Calculated properties

Sn3Pb3Si4Ge2 [Cm]
functional: MACE-MPA-0 (machine-learned potential)
volume: 29.1 A^3/atom